Computed values

Task: estimate the r2SCAN+rVV10 result for AlMe2Cl adsorbed on hydroxylated wurtzite ZnO(0001), with 5.6 bridging OH per nm² (molecularly adsorbed at 0.92 per nm²) (remark: the slab has an unscreened polarization field; at best metastable, as a reacted form is lower in r2SCAN+rVV10; a bond of the surface opens).
Answer: shortest bond from adsorbate Cl to surface Zn 2.40 Å, shortest bond from adsorbate Al to surface O 1.77 Å, largest change in Al-Cl bond length on adsorption 0.197 Å, largest change in Al-C bond length on adsorption 0.049 Å and largest change in C-H bond length on adsorption 0.012 Å